HSE06 with spin–orbit coupling gives holes in LaGaF6 (space group Fm-3m) (remark: The holes are so heavy that they may hop rather than move in bands, which the calculation assumes) a Seebeck coefficient at 900 K and a carrier concentration of 1e+18 cm⁻³ of 946 μV K⁻¹, a Seebeck coefficient at 900 K and a carrier concentration of 1e+19 cm⁻³ of 748 μV K⁻¹, a Seebeck coefficient at 900 K and a carrier concentration of 1e+20 cm⁻³ of 549 μV K⁻¹ and a Seebeck coefficient at 900 K and a carrier concentration of 1e+21 cm⁻³ of 351 μV K⁻¹.
HSE06 with spin–orbit coupling predicts that electrons in BaAl2O4 (space group Ama2) has a Seebeck coefficient at 900 K and a carrier concentration of 1e+18 cm⁻³ of -535 μV K⁻¹, a Seebeck coefficient at 900 K and a carrier concentration of 1e+19 cm⁻³ of -339 μV K⁻¹ and a Seebeck coefficient at 900 K and a carrier concentration of 1e+20 cm⁻³ of -157 μV K⁻¹.
r2SCAN with spin–orbit coupling predicts that conduction-band electrons in Ag₂AsPSe₄ (space group P1) has a Seebeck coefficient at 900 K and a carrier concentration of 1e+18 cm⁻³ of -720 μV K⁻¹, a Seebeck coefficient at 900 K and a carrier concentration of 1e+19 cm⁻³ of -522 μV K⁻¹, a Seebeck coefficient at 900 K and a carrier concentration of 1e+20 cm⁻³ of -328 μV K⁻¹ and a Seebeck coefficient at 900 K and a carrier concentration of 1e+21 cm⁻³ of -147 μV K⁻¹.
r2SCAN with spin–orbit coupling predicts that conduction-band electrons in Ba₂CuO₂Br (space group R3̄m) has a Seebeck coefficient at 900 K and a carrier concentration of 1e+18 cm⁻³ of -739 μV K⁻¹, a Seebeck coefficient at 900 K and a carrier concentration of 1e+19 cm⁻³ of -541 μV K⁻¹, a Seebeck coefficient at 900 K and a carrier concentration of 1e+20 cm⁻³ of -343 μV K⁻¹ and a Seebeck coefficient at 900 K and a carrier concentration of 1e+21 cm⁻³ of -152 μV K⁻¹.
r2SCAN with spin–orbit coupling gives conduction-band electrons in BaP₄Te₂ (space group Pnma) a Seebeck coefficient at 900 K and a carrier concentration of 1e+18 cm⁻³ of -656 μV K⁻¹, a Seebeck coefficient at 900 K and a carrier concentration of 1e+19 cm⁻³ of -467 μV K⁻¹, a Seebeck coefficient at 900 K and a carrier concentration of 1e+20 cm⁻³ of -280 μV K⁻¹ and a Seebeck coefficient at 900 K and a carrier concentration of 1e+21 cm⁻³ of -131 μV K⁻¹.
HSE06 with spin–orbit coupling gives p-type carriers in BYF (BaY₂F₈) (space group C2/m) (remark: The holes are so heavy that they may hop rather than move in bands, which the calculation assumes) a Seebeck coefficient at 900 K and a carrier concentration of 1e+18 cm⁻³ of 866 μV K⁻¹, a Seebeck coefficient at 900 K and a carrier concentration of 1e+19 cm⁻³ of 668 μV K⁻¹, a Seebeck coefficient at 900 K and a carrier concentration of 1e+20 cm⁻³ of 470 μV K⁻¹ and a Seebeck coefficient at 900 K and a carrier concentration of 1e+21 cm⁻³ of 273 μV K⁻¹.
r2SCAN with spin–orbit coupling gives p-type carriers in Na₂ZnGeO₄ (space group Pc) (remark: The holes are so heavy that they may hop rather than move in bands, which the calculation assumes) a Seebeck coefficient at 900 K and a carrier concentration of 1e+18 cm⁻³ of 887 μV K⁻¹, a Seebeck coefficient at 900 K and a carrier concentration of 1e+19 cm⁻³ of 689 μV K⁻¹, a Seebeck coefficient at 900 K and a carrier concentration of 1e+20 cm⁻³ of 490 μV K⁻¹ and a Seebeck coefficient at 900 K and a carrier concentration of 1e+21 cm⁻³ of 293 μV K⁻¹.
HSE06 with spin–orbit coupling gives p-type carriers in CsTaB₂O₆ (space group Pmn2₁) a Seebeck coefficient at 900 K and a carrier concentration of 1e+18 cm⁻³ of 819 μV K⁻¹, a Seebeck coefficient at 900 K and a carrier concentration of 1e+19 cm⁻³ of 620 μV K⁻¹, a Seebeck coefficient at 900 K and a carrier concentration of 1e+20 cm⁻³ of 422 μV K⁻¹ and a Seebeck coefficient at 900 K and a carrier concentration of 1e+21 cm⁻³ of 222 μV K⁻¹.
r2SCAN with spin–orbit coupling predicts that p-type carriers in MgCd₄Te₅ (space group R3m) has a Seebeck coefficient at 900 K and a carrier concentration of 1e+18 cm⁻³ of 607 μV K⁻¹, a Seebeck coefficient at 900 K and a carrier concentration of 1e+19 cm⁻³ of 411 μV K⁻¹, a Seebeck coefficient at 900 K and a carrier concentration of 1e+20 cm⁻³ of 226 μV K⁻¹ and a Seebeck coefficient at 900 K and a carrier concentration of 1e+21 cm⁻³ of 89 μV K⁻¹.
HSE06 with spin–orbit coupling gives p-type carriers in alpha-aluminium trifluoride (space group R3̄c) (remark: The holes are so heavy that they may hop rather than move in bands, which the calculation assumes) a Seebeck coefficient at 900 K and a carrier concentration of 1e+18 cm⁻³ of 917 μV K⁻¹, a Seebeck coefficient at 900 K and a carrier concentration of 1e+19 cm⁻³ of 719 μV K⁻¹, a Seebeck coefficient at 900 K and a carrier concentration of 1e+20 cm⁻³ of 520 μV K⁻¹ and a Seebeck coefficient at 900 K and a carrier concentration of 1e+21 cm⁻³ of 322 μV K⁻¹.
HSE06 with spin–orbit coupling gives p-type carriers in olivine-type Ca₂SnS₄ a Seebeck coefficient at 900 K and a carrier concentration of 1e+18 cm⁻³ of 721 μV K⁻¹, a Seebeck coefficient at 900 K and a carrier concentration of 1e+19 cm⁻³ of 523 μV K⁻¹, a Seebeck coefficient at 900 K and a carrier concentration of 1e+20 cm⁻³ of 328 μV K⁻¹ and a Seebeck coefficient at 900 K and a carrier concentration of 1e+21 cm⁻³ of 148 μV K⁻¹.
r2SCAN with spin–orbit coupling gives holes in β-ZrSi (space group Cmcm) (remark: The undoped crystal's own electrons and holes change the coefficient by 10 μV/K or more up to 10²¹ per cm³ at 300 K, up to 10²¹ at 600 K and up to 10²¹ at 900 K, and the second set's often at heavier doping and lower temperature too. Those values, of which some even have their sign reversed, hang on the overlap, and on giving electrons and holes the same relaxation time. HSE06 gives these bands no gap) a Seebeck coefficient at 900 K and a carrier concentration of 1e+18 cm⁻³ of -32 μV K⁻¹, a Seebeck coefficient at 900 K and a carrier concentration of 1e+19 cm⁻³ of -32 μV K⁻¹, a Seebeck coefficient at 900 K and a carrier concentration of 1e+20 cm⁻³ of -32 μV K⁻¹ and a Seebeck coefficient at 900 K and a carrier concentration of 1e+21 cm⁻³ of -30 μV K⁻¹.
r2SCAN with spin–orbit coupling predicts that conduction-band electrons in alpha-titanium aluminium carbide 312 (remark: The undoped crystal's own electrons and holes change the coefficient by 10 μV/K or more up to 10²¹ per cm³ at 300 K, up to 10²¹ at 600 K and up to 10²¹ at 900 K, and the second set's often at heavier doping and lower temperature too. Those values, of which some even have their sign reversed, hang on the overlap, and on giving electrons and holes the same relaxation time. r2SCAN can close a real gap. HSE06 gives these bands no gap) has a Seebeck coefficient at 900 K and a carrier concentration of 1e+18 cm⁻³ of 22 μV K⁻¹, a Seebeck coefficient at 900 K and a carrier concentration of 1e+19 cm⁻³ of 22 μV K⁻¹, a Seebeck coefficient at 900 K and a carrier concentration of 1e+20 cm⁻³ of 21 μV K⁻¹ and a Seebeck coefficient at 900 K and a carrier concentration of 1e+21 cm⁻³ of 18 μV K⁻¹.
HSE06 with spin–orbit coupling predicts that conduction-band electrons in distrontium divanadate (Sr₂V₂O₇) (space group C2/m) has a Seebeck coefficient at 900 K and a carrier concentration of 1e+18 cm⁻³ of -825 μV K⁻¹, a Seebeck coefficient at 900 K and a carrier concentration of 1e+19 cm⁻³ of -627 μV K⁻¹, a Seebeck coefficient at 900 K and a carrier concentration of 1e+20 cm⁻³ of -429 μV K⁻¹ and a Seebeck coefficient at 900 K and a carrier concentration of 1e+21 cm⁻³ of -231 μV K⁻¹.
HSE06 with spin–orbit coupling gives p-type carriers in ZnHfN₂ (space group I4₁/amd) a Seebeck coefficient at 900 K and a carrier concentration of 1e+18 cm⁻³ of 697 μV K⁻¹, a Seebeck coefficient at 900 K and a carrier concentration of 1e+19 cm⁻³ of 499 μV K⁻¹, a Seebeck coefficient at 900 K and a carrier concentration of 1e+20 cm⁻³ of 303 μV K⁻¹ and a Seebeck coefficient at 900 K and a carrier concentration of 1e+21 cm⁻³ of 120 μV K⁻¹.
HSE06 with spin–orbit coupling predicts that holes in CdSeO4·H2O (space group P21/c) has a Seebeck coefficient at 900 K and a carrier concentration of 1e+18 cm⁻³ of 777 μV K⁻¹, a Seebeck coefficient at 900 K and a carrier concentration of 1e+19 cm⁻³ of 578 μV K⁻¹, a Seebeck coefficient at 900 K and a carrier concentration of 1e+20 cm⁻³ of 381 μV K⁻¹ and a Seebeck coefficient at 900 K and a carrier concentration of 1e+21 cm⁻³ of 189 μV K⁻¹.
r2SCAN with spin–orbit coupling gives conduction-band electrons in Tl₃ScF₆ (space group Fm3̄m) a Seebeck coefficient at 900 K and a carrier concentration of 1e+18 cm⁻³ of -729 μV K⁻¹, a Seebeck coefficient at 900 K and a carrier concentration of 1e+19 cm⁻³ of -531 μV K⁻¹, a Seebeck coefficient at 900 K and a carrier concentration of 1e+20 cm⁻³ of -333 μV K⁻¹ and a Seebeck coefficient at 900 K and a carrier concentration of 1e+21 cm⁻³ of -138 μV K⁻¹.
HSE06 with spin–orbit coupling gives conduction-band electrons in AlSiP₃ (space group Pnma) a Seebeck coefficient at 900 K and a carrier concentration of 1e+18 cm⁻³ of -472 μV K⁻¹, a Seebeck coefficient at 900 K and a carrier concentration of 1e+19 cm⁻³ of -352 μV K⁻¹ and a Seebeck coefficient at 900 K and a carrier concentration of 1e+20 cm⁻³ of -170 μV K⁻¹.
HSE06 with spin–orbit coupling gives conduction-band electrons in Cd₄ZnTe₅ (space group R3m) a Seebeck coefficient at 900 K and a carrier concentration of 1e+18 cm⁻³ of -358 μV K⁻¹, a Seebeck coefficient at 900 K and a carrier concentration of 1e+19 cm⁻³ of -176 μV K⁻¹ and a Seebeck coefficient at 900 K and a carrier concentration of 1e+20 cm⁻³ of -58 μV K⁻¹.
r2SCAN with spin–orbit coupling predicts that p-type carriers in gamma-palladous chloride (space group P2₁/c) (remark: The undoped crystal's own electrons and holes change the coefficient by 10 μV/K or more up to 10¹⁸ per cm³ at 600 K and up to 10¹⁹ at 900 K, and the second set's often at heavier doping and lower temperature too. Those values, of which some even have their sign reversed, hang on the gap, and on giving electrons and holes the same relaxation time. r2SCAN usually makes a gap too narrow. HSE06 gives these bands a gap of 2.08 eV) has a Seebeck coefficient at 900 K and a carrier concentration of 1e+18 cm⁻³ of -186 μV K⁻¹, a Seebeck coefficient at 900 K and a carrier concentration of 1e+19 cm⁻³ of 398 μV K⁻¹, a Seebeck coefficient at 900 K and a carrier concentration of 1e+20 cm⁻³ of 381 μV K⁻¹ and a Seebeck coefficient at 900 K and a carrier concentration of 1e+21 cm⁻³ of 205 μV K⁻¹.
HSE06 with spin–orbit coupling predicts that p-type carriers in La₂OTe₂ (space group Ibam) has a Seebeck coefficient at 900 K and a carrier concentration of 1e+18 cm⁻³ of 159 μV K⁻¹, a Seebeck coefficient at 900 K and a carrier concentration of 1e+19 cm⁻³ of 341 μV K⁻¹, a Seebeck coefficient at 900 K and a carrier concentration of 1e+20 cm⁻³ of 179 μV K⁻¹ and a Seebeck coefficient at 900 K and a carrier concentration of 1e+21 cm⁻³ of 74 μV K⁻¹.
r2SCAN with spin–orbit coupling predicts that p-type carriers in Sr₂GeF₈ (space group C2/m) has a Seebeck coefficient at 900 K and a carrier concentration of 1e+18 cm⁻³ of 824 μV K⁻¹, a Seebeck coefficient at 900 K and a carrier concentration of 1e+19 cm⁻³ of 626 μV K⁻¹, a Seebeck coefficient at 900 K and a carrier concentration of 1e+20 cm⁻³ of 428 μV K⁻¹ and a Seebeck coefficient at 900 K and a carrier concentration of 1e+21 cm⁻³ of 232 μV K⁻¹.
r2SCAN with spin–orbit coupling predicts that electrons in CaYAgSe3 (space group P21/m) (remark: The undoped crystal's own electrons and holes change the coefficient by 10 μV/K or more up to 10¹⁸ per cm³ at 900 K, and the second set's often at heavier doping and lower temperature too. Those values hang on the gap, and on giving electrons and holes the same relaxation time. r2SCAN usually makes a gap too narrow. HSE06 gives these bands a gap of 1.52 eV) has a Seebeck coefficient at 900 K and a carrier concentration of 1e+18 cm⁻³ of -551 μV K⁻¹, a Seebeck coefficient at 900 K and a carrier concentration of 1e+19 cm⁻³ of -365 μV K⁻¹ and a Seebeck coefficient at 900 K and a carrier concentration of 1e+20 cm⁻³ of -178 μV K⁻¹.
HSE06 with spin–orbit coupling gives conduction-band electrons in β-strontium monoaluminate (space group P6₃) a Seebeck coefficient at 900 K and a carrier concentration of 1e+18 cm⁻³ of -527 μV K⁻¹, a Seebeck coefficient at 900 K and a carrier concentration of 1e+19 cm⁻³ of -331 μV K⁻¹ and a Seebeck coefficient at 900 K and a carrier concentration of 1e+20 cm⁻³ of -150 μV K⁻¹.